Relaxed structures from a DFT study of N2 adsorbed on Ir(111) precovered with 1.9 (MeCp) per nm²

They can include metastable forms and reference structures, such as a clean host or a free molecule. Learned potentials proposed many of the starting structures, and made any amorphous part.

A slab (C18H21Ir150), relaxed in rev-vdW-DF2 with the first 100 atoms held:
189
Lattice="13.643 0 0 -6.8215 11.8152 0 0 0 27.5" pbc="T T F"
Ir 1.364 0.788 6
Ir 4.093 0.788 6
Ir 6.821 0.788 6
Ir 9.55 0.788 6
Ir 12.279 0.788 6
Ir 0 3.151 6
Ir 2.729 3.151 6
Ir 5.457 3.151 6
Ir 8.186 3.151 6
Ir 10.914 3.151 6
Ir -1.364 5.514 6
Ir 1.364 5.514 6
Ir 4.093 5.514 6
Ir 6.822 5.514 6
Ir 9.55 5.514 6
Ir -2.729 7.877 6
Ir 0 7.877 6
Ir 2.729 7.877 6
Ir 5.457 7.877 6
Ir 8.186 7.877 6
Ir -4.093 10.24 6
Ir -1.364 10.24 6
Ir 1.364 10.24 6
Ir 4.093 10.24 6
Ir 6.822 10.24 6
Ir 0 0 8.228
Ir 2.729 0 8.228
Ir 5.457 0 8.228
Ir 8.186 0 8.228
Ir 10.914 0 8.228
Ir -1.364 2.363 8.228
Ir 1.364 2.363 8.228
Ir 4.093 2.363 8.228
Ir 6.822 2.363 8.228
Ir 9.55 2.363 8.228
Ir -2.729 4.726 8.228
Ir 0 4.726 8.228
Ir 2.729 4.726 8.228
Ir 5.457 4.726 8.228
Ir 8.186 4.726 8.228
Ir -4.093 7.089 8.228
Ir -1.364 7.089 8.228
Ir 1.364 7.089 8.228
Ir 4.093 7.089 8.228
Ir 6.821 7.089 8.228
Ir -5.457 9.452 8.228
Ir -2.729 9.452 8.228
Ir 0 9.452 8.228
Ir 2.729 9.452 8.228
Ir 5.457 9.452 8.228
Ir 0 1.575 10.456
Ir 2.729 1.575 10.456
Ir 5.457 1.575 10.456
Ir 8.186 1.575 10.456
Ir 10.914 1.575 10.456
Ir -1.364 3.938 10.456
Ir 1.364 3.938 10.456
Ir 4.093 3.938 10.456
Ir 6.822 3.938 10.456
Ir 9.55 3.938 10.456
Ir -2.729 6.301 10.456
Ir 0 6.301 10.456
Ir 2.729 6.301 10.456
Ir 5.457 6.301 10.456
Ir 8.186 6.301 10.456
Ir -4.093 8.665 10.456
Ir -1.364 8.665 10.456
Ir 1.364 8.665 10.456
Ir 4.093 8.665 10.456
Ir 6.821 8.665 10.456
Ir -5.457 11.027 10.456
Ir -2.729 11.027 10.456
Ir 0 11.027 10.456
Ir 2.729 11.027 10.456
Ir 5.457 11.027 10.456
Ir 1.364 0.788 12.684
Ir 4.093 0.788 12.684
Ir 6.821 0.788 12.684
Ir 9.55 0.788 12.684
Ir 12.279 0.788 12.684
Ir 0 3.151 12.684
Ir 2.729 3.151 12.684
Ir 5.457 3.151 12.684
Ir 8.186 3.151 12.684
Ir 10.914 3.151 12.684
Ir -1.364 5.514 12.684
Ir 1.364 5.514 12.684
Ir 4.093 5.514 12.684
Ir 6.822 5.514 12.684
Ir 9.55 5.514 12.684
Ir -2.729 7.877 12.684
Ir 0 7.877 12.684
Ir 2.729 7.877 12.684
Ir 5.457 7.877 12.684
Ir 8.186 7.877 12.684
Ir -4.093 10.24 12.684
Ir -1.364 10.24 12.684
Ir 1.364 10.24 12.684
Ir 4.093 10.24 12.684
Ir 6.822 10.24 12.684
Ir 5.456 0.003 14.893
Ir 8.194 0.011 14.9
Ir 10.922 0.016 14.916
Ir 1.366 2.373 14.905
Ir 4.092 2.38 14.906
Ir 6.831 2.366 14.896
Ir 9.557 2.364 14.914
Ir 12.268 2.357 14.907
Ir 0.015 4.707 14.923
Ir 2.731 4.722 14.916
Ir 5.45 4.714 14.914
Ir 8.203 4.726 14.915
Ir 10.902 4.717 14.909
Ir -4.091 7.102 14.907
Ir -1.367 7.087 14.89
Ir 1.375 7.082 14.899
Ir 4.094 7.08 14.899
Ir 6.822 7.096 14.905
Ir -2.746 9.444 14.902
Ir 5.467 9.447 14.904
Ir -5.455 9.455 14.912
Ir 0.002 9.451 14.892
Ir 2.733 9.452 14.892
Ir -6.807 11.813 14.916
Ir -4.107 11.811 14.913
Ir 2.729 1.564 17.049
Ir -0.024 6.327 17.048
Ir -2.69 11.049 17.044
Ir -0.001 1.577 17.065
Ir 5.471 1.557 17.061
Ir 8.159 1.555 17.148
Ir 6.812 3.946 17.053
Ir -1.351 3.95 17.052
Ir -2.711 6.319 17.067
Ir 5.476 6.315 17.055
Ir 8.189 6.29 17.054
Ir -1.344 8.658 17.07
Ir 1.361 8.676 17.077
Ir 4.084 8.667 17.074
Ir -0.008 11.017 17.076
Ir 2.726 10.985 17.056
Ir 5.439 11.03 17.056
Ir 2.724 6.331 17.155
Ir 6.796 8.65 17.163
Ir 10.925 1.551 17.279
Ir 1.335 3.947 17.305
Ir 4.125 3.936 17.263
Ir 9.543 3.961 17.276
Ir -4.072 8.647 17.273
Ir -5.465 11.051 17.272
C 8.636 1.835 19.212
C 2.753 5.724 19.201
C 7.296 8.938 19.22
C 10.029 1.27 19.262
C 10.997 2.332 19.317
C 8.85 3.323 19.26
C 2.033 3.445 19.323
C 3.522 3.454 19.303
C 10.255 3.626 19.314
C 1.564 4.808 19.332
C 3.948 4.828 19.264
C 8.691 8.376 19.265
C -3.985 9.439 19.31
C 7.509 10.427 19.264
C -4.729 10.729 19.31
H 10.203 0.27 19.668
H 4.107 2.639 19.732
H 8.076 3.977 19.669
H 4.905 5.175 19.657
H -0.035 6.221 19.724
H 8.871 7.38 19.676
H -2.989 9.351 19.746
H 6.736 11.08 19.676
H 11.986 2.239 19.769
H 1.478 2.622 19.778
H 10.673 4.529 19.763
H 2.759 6.615 19.844
H -4.303 11.631 19.753
H 7.526 0.175 20.058
H 6.645 1.717 20.057
H -0.455 4.521 20.051
C 0.356 5.26 20.101
H 6.215 7.276 20.088
H 5.302 8.801 20.063
C 7.637 1.261 20.198
C 6.303 8.366 20.212
H 7.968 1.452 21.237
H 0.641 5.405 21.16
H 6.628 8.575 21.25
